Simulation summary

crystal & space group & system & theory & remark & result \\
\hline
GeSc2SeTe3 & Imm2 & - & DFT-PBEsol & - & cell length a 5.701 Å; b-axis lattice constant 5.723 Å; unit-cell parameter c 11.46 Å; density 5.548 g/cm3; mean nearest-neighbour distance 2.792 Å; shortest Se nearest-neighbour distance 2.672 Å \\
Zn4SSeTe2 & P3m1 & - & revPBE & - & average volume per atom 26.4 Å3/atom \\
Mn2CuNiIn8 & P422 & - & DFT-PBEsol & - & density of states N(E) averaged over approximately E$_F$ ± 0.4 eV 0.482 states/eV per atom; electron spin polarization in an energy window around E$_F$ 0.56 %; max. atomic spin moment m$_s$ 2.929 Bohr magnetons \\
orthorhombic YCoO$_3$ & - & - & HSE03 & - & calculated E$_g$^dir 2.905 eV \\
cubic perovskite BaSnO$_3$ & - & started as P4mm & TPSS & doubtful: it includes the strain energy of another functional's geometry & formation energy from the elements -2.27 eV/atom \\
Ba2ZrSnO6 & P4/mmm & +2% uniaxial strain along [110] & DFT (LDA) & - & elastic strain energy 4.504 meV/atom; σ (uniaxial, tension positive) 5.141 GPa \\
Cd$_2$PI & #156 & -0.8% biaxial strain in the (0001) plane & rev-vdW-DF2 & - & strain component in the direction normal to (0001) 0.426 % \\
W$_7$Co & #65 & - & EAM (force field) & - & lowest optical-branch frequency at the BZ center (negative for an imaginary mode) 108.3 cm^-1 \\
BaLaNi$_2$O$_6$ & #123 & - & SevenNet-0 (machine-learned potential) & - & lowest optical-branch frequency at the BZ center (negative for an imaginary mode) 52.67 cm^-1 \\
InScAl$_2$O$_6$ & #14 & - & MACE-MPA-0 (machine-learned potential) & - & average volume per atom 11.2 Å3/atom \\
B2 MgAu & - & +3% biaxial strain in the (111) plane, other dimensions held & DFT-PBE & - & lowest optical-branch frequency at the BZ center (negative for an imaginary mode) 151.4 cm^-1 \\
CoAgCu & #156 & -4.5% biaxial strain in the (0001) plane & MACE-MPA-0 (machine-learned potential) & - & average volume per atom 13.0 Å3/atom \\
Ta$_2$Nb$_3$N$_5$ & #187 & +1.6% biaxial strain in the (0001) plane, other dimensions held & DFT (LDA) & doubtful & density of states N(E) averaged over approximately E$_F$ ± 0.2 eV 0.092 states/eV per atom \\
CoPtPdZn & #25 & +2% biaxial strain in the (100) plane & optB88-vdW & doubtful: it includes the strain energy of another functional's geometry & elastic strain energy 11.07 meV/atom \\
Ga$_2$TeSe & #160 & - & DFT (LDA) & without LO-TO splitting & ω$_{max}$(Γ) 299 cm^-1 \\
CoNiAl$_2$ & #123 & -1.2% biaxial strain in the (110) plane & LAK & - & density of states N(E) averaged over approximately E$_F$ ± 0.2 eV 0.265 states/eV per atom; average electron speed at the Fermi level 7.193 10⁵ m/s; electron spin polarization in an energy window around E$_F$ 14.37 %; max. atomic spin moment m$_s$ 1.162 Bohr magnetons \\